First-principles data

Within DFT-r2SCAN, a Zn atom (bonded to 4 O; 2.23 Å from the defect) at interstitial H (charge -1; as a hydroxyl; nearest metals Zn at 2.2 Å, Ga at 2.2 Å, Ga at 2.6 Å, Zn at 2.8 Å and In at 3.1 Å) in glassy InGaZnO4 (remark: such values missed their lab check; a learned potential made the glass; metals trap two of the electrons, and in HSE06 such forms are almost never as stable as charge +1; includes a lasting rearrangement of the glass) is found to have a ⁶⁷Zn quadrupole coupling constant (C_Q) of 18.3 MHz and an asymmetry parameter η of the electric field gradient tensor of 0.30.